{"compound": "(100) orthorhombic TiTaS₂ surface", "space_group": "Imm2", "system": "9.8-Å-thick slab", "method": "GGA-PBE", "electron work function [eV]": 3.80}